Task: estimate the r2SCAN+rVV10 result for Nb10C7 (space group C2/m).
Answer: bulk modulus B<sub>0</sub> 242 GPa

Task: estimate the r²SCAN result for CaSn<sub>2</sub>O<sub>3</sub> (calcium tin oxide) (space group Pnma, No. 62).
Answer: bulk modulus B<sub>0</sub> 44 GPa

Task: estimate the r²SCAN result for Ta<sub>3</sub>B<sub>2</sub> (tantalum boride) (space group P4/mbm, No. 127).
Answer: bulk modulus B<sub>0</sub> 273 GPa

Task: estimate the r2SCAN+rVV10 result for AgZn<sub>2</sub>InPo<sub>4</sub> (space group I-42m, No. 121).
Answer: bulk modulus B<sub>0</sub> 42 GPa

Task: estimate the r²SCAN result for delafossite CuCoO<sub>2</sub> (space group R-3m, No. 166).
Answer: bulk modulus B<sub>0</sub> 206 GPa

Q: What does r²SCAN give for DyCrO3 (space group Pnma)?
A: The bulk modulus B<sub>0</sub> is 212 GPa.

Q: What does r²SCAN give for Hf<sub>2</sub>Zn<sub>3</sub> intermetallic (space group Cmcm, No. 63)?
A: The bulk modulus B<sub>0</sub> is 122 GPa.

Q: What does r²SCAN give for Rb<sub>3</sub>TaO<sub>4</sub> (rubidium tantalum oxide) (space group Pnma, No. 62)?
A: The bulk modulus B<sub>0</sub> is 28 GPa.

Task: estimate the r²SCAN result for Cd7Ga (space group P-6m2).
Answer: bulk modulus B<sub>0</sub> 47 GPa

Q: What does r²SCAN give for Pb2La2O7 (space group Fd-3m)?
A: The bulk modulus B<sub>0</sub> is 146 GPa.

Task: estimate the r²SCAN result for Hf3NiN (space group Cmcm).
Answer: bulk modulus B<sub>0</sub> 184 GPa

Q: What does r²SCAN give for Tl<sub>2</sub>Ti<sub>2</sub>O<sub>5</sub> (thallium titanium oxide) (space group C2/m, No. 12)?
A: The bulk modulus B<sub>0</sub> is 72 GPa.

Q: What does r²SCAN give for LiBC (space group P6<sub>3</sub>/mmc, No. 194)?
A: The bulk modulus B<sub>0</sub> is 159 GPa.

Q: What does r2SCAN+rVV10 give for Tl<sub>2</sub>PbHfSe<sub>4</sub> (thallium lead hafnium selenide) (space group C2/c, No. 15)?
A: The bulk modulus B<sub>0</sub> is 44 GPa.

Task: estimate the r2SCAN+U result for Ca<sub>3</sub>Ni<sub>4</sub>Cr(SO<sub>4</sub>)<sub>8</sub> (space group P-1, No. 2).
Answer: bulk modulus B<sub>0</sub> 71 GPa

Task: estimate the r2SCAN+rVV10 result for Sr<sub>2</sub>ZnGa<sub>7</sub> intermetallic (space group P-4m2, No. 115).
Answer: bulk modulus B<sub>0</sub> 61 GPa

Q: What does r²SCAN give for LaOs<sub>4</sub>Ge<sub>6</sub> (lanthanum osmium germanide) (space group I-42m, No. 121)?
A: The bulk modulus B<sub>0</sub> is 170 GPa.

Q: What does r2SCAN+rVV10 give for PbZr<sub>2</sub>O<sub>2</sub> (lead zirconium oxide) (space group I4/mmm, No. 139)?
A: The bulk modulus B<sub>0</sub> is 138 GPa.

Task: estimate the r2SCAN+U result for Mn<sub>2</sub>Sn<sub>3</sub>O<sub>8</sub> (manganese tin oxide) (space group P6<sub>3</sub>mc, No. 186).
Answer: bulk modulus B<sub>0</sub> 129 GPa

Q: What does r2SCAN+rVV10 give for Y<sub>4</sub>IrTe<sub>3</sub> (yttrium iridium telluride) (space group Cmmm, No. 65)?
A: The bulk modulus B<sub>0</sub> is 64 GPa.

Task: estimate the r²SCAN result for HgMnAl<sub>4</sub>Se<sub>8</sub> (mercury manganese aluminum selenide) (space group P-4, No. 81).
Answer: bulk modulus B<sub>0</sub> 39 GPa

Q: What does r²SCAN give for Nb<sub>11</sub>Al<sub>4</sub> intermetallic (space group P2/m, No. 10)?
A: The bulk modulus B<sub>0</sub> is 166 GPa.

Task: estimate the r²SCAN result for CaMg2Sc2O6 (space group Cmcm).
Answer: bulk modulus B<sub>0</sub> 159 GPa

Q: What does r2SCAN+U give for Co<sub>2</sub>(AsO<sub>4</sub>)(OH) (space group Pnnm, No. 58)?
A: The bulk modulus B<sub>0</sub> is 91 GPa.

Q: What does r2SCAN+U give for Mg<sub>2</sub>Fe<sub>2</sub>Ti<sub>2</sub>VO<sub>4</sub>(PO<sub>4</sub>)<sub>5</sub> (space group P1, No. 1)?
A: The bulk modulus B<sub>0</sub> is 131 GPa.

Task: estimate the r²SCAN result for Ho<sub>2</sub>Co<sub>2</sub>Ga intermetallic (space group Immm, No. 71).
Answer: bulk modulus B<sub>0</sub> 92 GPa

Task: estimate the r²SCAN result for Ag16Cu8OsO4(PO4)7 (space group P1).
Answer: bulk modulus B<sub>0</sub> 72 GPa

Q: What does r²SCAN give for CrOF (space group Pmmn, No. 59)?
A: The bulk modulus B<sub>0</sub> is 65 GPa.

Task: estimate the r²SCAN result for GdOs<sub>2</sub>Al<sub>2</sub>B (gadolinium osmium aluminum boride) (space group P4/mmm, No. 123).
Answer: bulk modulus B<sub>0</sub> 169 GPa

Q: What does r²SCAN give for Au2O3 (space group Fdd2)?
A: The bulk modulus B<sub>0</sub> is 104 GPa.

Q: What does r²SCAN give for Ir3Ag7 (space group Cmmm)?
A: The bulk modulus B<sub>0</sub> is 136 GPa.

Task: estimate the r²SCAN result for ScZr<sub>3</sub>Sb<sub>2</sub> (scandium zirconium antimonide) (space group P4mm, No. 99).
Answer: bulk modulus B<sub>0</sub> 102 GPa